ordered InAs0.4Sb0.6(100) slab (space group C2/m, No. 12), 11.9 Å thin film
functional: MACE-MPA-0 (machine-learned potential)
remark: doubtful: the cells may differ in a second way, such as a distortion that only some of them made, so their differences needn't come from the stated change
surface energy: 0.35 J/m2

Sc6Te2Se (space group C2/m), (010) surface, 7.6 Å film
functional: PET-MAD-S 1.6 (machine-learned potential)
surface energy: 1.15 J/m2

V2FeGa(110) slab (space group Ama2, No. 40), 5.6 Å thin film
functional: DFT (PBEsol)
remark: doubtful
surface energy: 2.65 J/m2

ordered Rb2S0.5Se0.5(11-20) slab (space group R-3m, No. 166), 11.0 Å thin film
functional: HSE06 hybrid DFT
surface energy: 0.22 J/m2

LaRhP(110) slab (space group I4_1md, No. 109), 5.8 Å thin film
functional: MS-PBEl
remark: doubtful: it includes the strain energy of another functional's geometry
surface energy: 1.07 J/m2

Fe7Si(100) slab (space group I4/mmm, No. 139), 7.9 Å thin film
functional: r2SCAN meta-GGA
remark: doubtful: it includes the strain energy of another functional's geometry
surface energy: 2.32 J/m2

Sb3Te2Se2(010) slab (space group C2/m, No. 12), 10.7 Å thin film
functional: optB88-vdW
remark: doubtful: it includes the strain energy of another functional's geometry
surface energy: 0.46 J/m2

Mn2Ge(10-10) slab (space group P6_3/mmc, No. 194), 7.1 Å thin film
functional: SevenNet-0 (machine-learned potential)
surface energy: 1.52 J/m2

Ti2WCo3Ge3(010) slab (space group Amm2, No. 38), 10.5 Å thin film
functional: MACE-MPA-0 (machine-learned potential)
surface energy: 2.24 J/m2

InGa2Sb3(110) slab (space group C222_1, No. 20), 12.0 Å thin film
functional: r2SCAN-L
remark: doubtful: it includes the strain energy of another functional's geometry
surface energy: 0.30 J/m2

BaLa2Co(11-20) slab (space group R3m, No. 160), 6.1 Å thin film
functional: DFT (PBEsol)
surface energy: 0.72 J/m2

La3Al4Ge2 (space group C2/m), (010) surface, 6.5 Å film
functional: rev-vdW-DF2
remark: doubtful: it includes the strain energy of another functional's geometry
surface energy: 1.25 J/m2

VRu3 (space group Pm-3m), (111) surface, 8.7 Å film
functional: PET-OMat-S (machine-learned potential)
surface energy: 2.09 J/m2

Pd7Cu5 (space group C2/m), (100) surface, 7.2 Å film
functional: MACE-MPA-0 (machine-learned potential)
remark: doubtful: the cells may differ in a second way, such as a distortion that only some of them made, so their differences needn't come from the stated change
surface energy: 1.43 J/m2

Ti4C2SbP(11-20) slab (space group P-6m2, No. 187), 4.8 Å thin film
functional: PET-MAD-S 1.6 (machine-learned potential)
surface energy: 2.29 J/m2

Pt2In3(0001) slab (space group P-3m1, No. 164), 11.1 Å thin film
functional: PET-OMAD-S (machine-learned potential)
surface energy: 0.99 J/m2

HfNb2VC4(100) slab (space group I4/mmm, No. 139), 6.6 Å thin film
functional: r2SCAN meta-GGA
surface energy: 1.48 J/m2

MgIn2(10-10) slab (space group P-62m, No. 189), 19.4 Å thin film
functional: SG4
remark: doubtful: it includes the strain energy of another functional's geometry
surface energy: 0.69 J/m2

LaPd5Al2(100) slab (space group I4/mmm, No. 139), 8.3 Å thin film
functional: HSE06 hybrid DFT
remark: doubtful: it includes the strain energy of another functional's geometry
surface energy: 1.39 J/m2

ZrV4Ru5(110) slab (space group P4/mmm, No. 123), 4.2 Å thin film
functional: MACE-MPA-0 (machine-learned potential)
surface energy: 2.08 J/m2

CoNiCu3(11-20) slab (space group R3m, No. 160), 3.7 Å thin film
functional: HSE06 hybrid DFT
remark: doubtful: it includes the strain energy of another functional's geometry
surface energy: 1.58 J/m2

ordered Zr0.5Ti0.5Fe(110) slab (space group P4/mmm, No. 123), 8.5 Å thin film
functional: PET-OMat-S (machine-learned potential)
surface energy: 1.97 J/m2

Pt2AgB(11-20) slab (space group R3m, No. 160), 7.6 Å thin film
functional: DFT (PBEsol)
surface energy: 1.54 J/m2

Pt5Ge(110) slab (space group C2/m, No. 12), 4.5 Å thin film
functional: r2SCAN meta-GGA
surface energy: 1.55 J/m2

Y2Pt6Si(100) slab (space group C2/m, No. 12), 9.3 Å thin film
functional: HSE06 hybrid DFT
remark: doubtful: it includes the strain energy of another functional's geometry
surface energy: 1.69 J/m2

SrTiSn3 (space group P63/mmc), (11-20) surface, 10.4 Å film
functional: SevenNet-l3i5 (machine-learned potential)
surface energy: 0.67 J/m2

Ag7Al3(001) slab (space group P-1, No. 2), 14.0 Å thin film
functional: PET-MAD-S 1.6 (machine-learned potential)
surface energy: 1.12 J/m2

SrMgIrO6(11-20) slab (space group P312, No. 149), 7.8 Å thin film
functional: DFT (PBEsol)
surface energy: 0.62 J/m2

LaRuIn4 (space group Pmma), (001) surface, 7.4 Å film
functional: r2SCAN meta-GGA
surface energy: 0.99 J/m2

WPt5(010) slab (space group Cmmm, No. 65), 17.6 Å thin film
functional: EAM (force field)
surface energy: 1.93 J/m2

Cu2Ge(100) slab (space group P4/nmm, No. 129), 9.2 Å thin film
functional: HSE06 hybrid DFT
remark: doubtful: it includes the strain energy of another functional's geometry
surface energy: 1.14 J/m2

Bi2SeO6(110) slab (space group Ccce, No. 68), 10.7 Å thin film
functional: SCAN+rVV10
remark: doubtful: it includes the strain energy of another functional's geometry
surface energy: 0.45 J/m2